Simulation summary

Compound; Space group; Method; Result
La3Cu11; Immm; r²SCAN; "first-neighbor distance r(Cu–Cu) 2.43 Å; La–Cu nearest-neighbor distance 2.89 Å"
monoclinic C14H11Cl2NO; Cc; r2SCAN + SOC; "valence-band spin splitting 0.00 meV; conduction-band spin splitting 0.00 meV"